DFT results

We ran ωB97M-V//ωB97X-D3(BJ) on the gas-phase ion-pair formation e⁻ + Ag(allyl) → Ag⁺ + allyl⁻ + e⁻ (remark: not checked against measurements; unsure, as CCSD(T) disagrees) and found that its thermochemical reaction threshold ΔE(0 K) is 8.03 eV.
When the gas-phase dissociative ionization e⁻ + Hacnac → CH3C(O)CHC(CH3)NH⁺ (rearranged) + CH3 + 2 e⁻ (parent molecule: 4-methylamino-3-penten-2-one) is calculated with PBE0-D3(BJ)//ωB97X-D3(BJ), the thermochemical reaction threshold ΔE(0 K) is 10.96 eV.
When the gas-phase dipolar dissociation e⁻ + CuS → Cu⁺ + S⁻ + e⁻ is calculated with B2GP-PLYP-D3(BJ)//ωB97X-D3(BJ) (remark: not checked against measurements), the thermochemical reaction threshold ΔE(0 K) is 8.64 eV.
We ran PBE0-D3(BJ)//ωB97X-D3(BJ) on the gas-phase ion-pair formation e⁻ + Rh(MeCp)(C2H4)2 → Rh(MeCp)(C2H4)⁻ + C2H4⁺ + e⁻ (remark: not checked against measurements) and found that its thermochemical reaction threshold ΔE(0 K) is 10.99 eV.
When H⁺ fragment ion production via e⁻ + Nb(O)H3 → Nb(O)H2 + H⁺ + 2e⁻ in the gas phase is calculated with CCSD(T)//ωB97X-D3(BJ) (remark: not checked against measurements; some of this molecule's thresholds have a large triples correction), the thermochemical reaction threshold ΔE(0 K) is 16.56 eV.
When the gas-phase dissociative electron attachment e⁻ + BH(NMe3) → BH⁻ + NMe3 is calculated with B2GP-PLYP-D3(BJ)//ωB97X-D3(BJ) (remark: not checked against measurements; a ground state's spin is unsure), the thermochemical reaction threshold ΔE(0 K) is 0.93 eV.
We ran CCSD(T)//ωB97X-D3(BJ) on the gas-phase dissociative ionization e⁻ + MoF4(OH) → MoF3(OH) + F⁺ + 2 e⁻ (remark: not checked against measurements; some of this molecule's thresholds have a large triples correction) and found that its thermochemical reaction threshold ΔE(0 K) is 21.66 eV.
When the gas-phase dissociative electron attachment e⁻ + Pt(OH)2 → Pt(OH) + OH⁻ is calculated with r²SCAN-D4//ωB97X-D3(BJ) (remark: not checked against measurements; a ground state's spin is unsure), the thermochemical reaction threshold ΔE(0 K) is 2.07 eV.
When the gas-phase dissociative ionization e⁻ + ZnCl(OPh) → Zn(OPh) + Cl⁺ + 2 e⁻ is calculated with ωB97M-V//ωB97X-D3(BJ) (remark: not checked against measurements), the thermochemical reaction threshold ΔE(0 K) is 17.45 eV.
We ran PBE0-D3(BJ)//ωB97X-D3(BJ) on the gas-phase dissociative ionization e⁻ + WF5(NHtBu) → WF4(NHtBu)⁺ + F + 2 e⁻ (remark: not checked against measurements) and found that its thermochemical reaction threshold ΔE(0 K) is 12.05 eV.
We ran B2GP-PLYP-D3(BJ)//ωB97X-D3(BJ) on the gas-phase DEA reaction AsH2I + e⁻ → AsHI⁻ + H (remark: not checked against measurements) and found that its thermochemical reaction threshold ΔE(0 K) is 1.18 eV.
We ran r²SCAN-D4//ωB97X-D3(BJ) on the electron-impact fragmentation of WClBr2 gas into the cation WBr2⁺ and the atomic anion Cl⁻ (remark: not checked against measurements) and found that its thermochemical reaction threshold ΔE(0 K) is 8.69 eV.
We ran CCSD(T)//ωB97X-D3(BJ) on S⁺ fragment ion production via e⁻ + TeS2 → TeS + S⁺ + 2e⁻ in the gas phase (remark: not checked against measurements; spin-contaminated) and found that its thermochemical reaction threshold ΔE(0 K) is 12.76 eV.
When the gas-phase dissociative ionization e⁻ + GeCl2(NCMe) → GeCl2⁺ + MeCN + 2 e⁻ (NCMe: acetonitrile) is calculated with B2GP-PLYP-D3(BJ)//ωB97X-D3(BJ) (remark: not checked against measurements), the thermochemical reaction threshold ΔE(0 K) is 10.59 eV.
When the gas-phase dissociative ionization e⁻ + B(NMe3) → B + NMe3⁺ + 2 e⁻ is calculated with PBE0-D3(BJ)//ωB97X-D3(BJ) (remark: not checked against measurements), the thermochemical reaction threshold ΔE(0 K) is 8.64 eV.
We ran r²SCAN-D4//ωB97X-D3(BJ) on electron-impact dissociative attachment of OsO2F gas forming OsO2 and F⁻ (remark: not checked against measurements) and found that its thermochemical reaction threshold ΔE(0 K) is 1.88 eV.
We ran PBE0-D3(BJ)//ωB97X-D3(BJ) on the gas-phase ion-pair formation e⁻ + HNEt2 → CH3CH2NHCH2CH2⁺ (rearranged) + H⁻ + e⁻ (parent molecule: diethylamine) (remark: not checked against measurements) and found that its thermochemical reaction threshold ΔE(0 K) is 8.37 eV.
When dissociative electron capture by gaseous Mn(CO)3 to form the Mn(CO)2⁻ anion and neutral CO is calculated with ωB97M-V//ωB97X-D3(BJ) (remark: not checked against measurements; a ground state's spin is unsure; spin-contaminated), the thermochemical reaction threshold ΔE(0 K) is 0.19 eV.
We ran B2GP-PLYP-D3(BJ)//ωB97X-D3(BJ) on electron-impact dissociative attachment of SnFI3 gas forming SnI3 and F⁻ (remark: not checked against measurements) and found that its thermochemical reaction threshold ΔE(0 K) is 1.02 eV.
We ran B2GP-PLYP-D3(BJ)//ωB97X-D3(BJ) on electron-impact dissociative attachment of GeClI3 gas forming GeI3 and Cl⁻ (remark: not checked against measurements) and found that its thermochemical reaction threshold ΔE(0 K) is -0.04 eV.
When dissociative electron capture by gaseous HfO(OH) to form the HfO⁻ anion and neutral OH is calculated with CCSD(T)//ωB97X-D3(BJ) (remark: not checked against measurements), the thermochemical reaction threshold ΔE(0 K) is 4.01 eV.
When Cl⁺ fragment ion production via e⁻ + SeOCl → SeO + Cl⁺ + 2e⁻ in the gas phase is calculated with B2GP-PLYP-D3(BJ)//ωB97X-D3(BJ) (remark: not checked against measurements), the thermochemical reaction threshold ΔE(0 K) is 15.04 eV.
When the gas-phase dissociative ionization e⁻ + TaCl4(dmp) → TaCl4⁺ + dmp + 2 e⁻ (dmp: 3-dimethylaminopropyl) is calculated with B2GP-PLYP-D3(BJ)//ωB97X-D3(BJ) (remark: not checked against measurements), the thermochemical reaction threshold ΔE(0 K) is 10.48 eV.
When dissociative attachment (e + ZrCl → Zr + Cl⁻, gas phase) is calculated with r²SCAN-D4//ωB97X-D3(BJ) (remark: not checked against measurements; a ground state's spin is unsure; an atom's spin-orbit lowering may be too small), the thermochemical reaction threshold ΔE(0 K) is 1.52 eV.